compound  space group  case  theory  remark  formation energy [eV]
Cd5 Mg1 S1 Te5  P3m1  neutral vacant tellurium site (VTe) (site 4 of 5), 36-atom simulation cell, with respect to the elemental phases  GGA-PBEsol  -  2.6
Ag1 Pd8 Zn2  C2/m  neutral antisite silver on the palladium sublattice (AgPd) (site 1 of 4), 33-atom simulation cell, with respect to the elemental phases  HSE  doubtful: it includes the strain energy of another functional's geometry  0.2